A neutral P-on-Al antisite (site 5 of 6) in Al3N2P in Cm (36-atom cell, from the pure elements) was studied in HSE (remark: doubtful: it includes the strain energy of another functional's geometry), where its formation enthalpy equals 4.11 eV.
Within GGA-PBEsol, a neutral Mg vacancy (site 3 of 3) in Ca6Mg5Al in C2/m (24-atom cell, from the pure elements) is found to have a formation enthalpy of 0.66 eV.
Within BEEF-vdW, a neutral Y vacancy in YSc2AlC in P4/mmm (30-atom cell, from the pure elements) (remark: doubtful: it includes the strain energy of another functional's geometry) is found to have a formation enthalpy of 4.44 eV.
A neutral scandium vacancy in O3ScY in R-3 (pure-element reservoirs, 40-atom supercell) was studied in HSE (remark: doubtful: it includes the strain energy of another functional's geometry), where its formation enthalpy equals 14.42 eV.